Q: What does AM05 give for Ta<sub>3</sub>VSe<sub>10</sub> (space group Amm2)?
A: The ΔE<sub>f</sub> is -0.3 eV/atom.

Q: What does PBE+U give for AgFeF<sub>4</sub> (space group Cmmm) (uniaxial [100] strain of -1%)?
A: The magnetic moment per atom is 0.0 μB/atom.

Task: estimate the PBEsol+D3 result for AlBN<sub>2</sub> (space group Pmm2) (pressurized to 4 GPa).
Answer: calculated bandgap 2.5 eV

Q: What does SCAN give for LuGaO<sub>3</sub> (space group P6<sub>3</sub>/mmc)?
A: The m<sub>h</sub>* (harmonic average over directions) is 1.178 m_e.